DFT-r2SCAN predicts that monoclinic Ta2V2CN3 in Pm has a mean bond length between the V site and its 6 nearest neighbours of 2.139 Å.

DFT-r2SCAN gives monoclinic TaV2CN2 in Cm a mean bond length between the V site and its 6 nearest neighbours of 2.121 Å.